DFT results

Ir(111), with a quarter layer of O in fcc hollows (2×2), surface Ir atom (bonded to O and 9 Ir, and to C and Co of the adsorbate; 1.2 Å below the adsorbate-free surface's top heavy atom) beside intact adsorbed Co(CO)3(NO), coverage 0.98 per nm² / PBEsol ΔSCF on r2SCAN+rVV10 geometries (remark: its lab check passed, but had no case like this; partly dissociated, with a bond stretched by over 18%; at best metastable, as a reacted form is lower) / core-level Ir 4f7/2 binding energy (from the Fermi level, calibrated to one measured line): 60.90 eV / core-level Ir 4f7/2 binding-energy shift (relative to the substrate's own line): 0.10 eV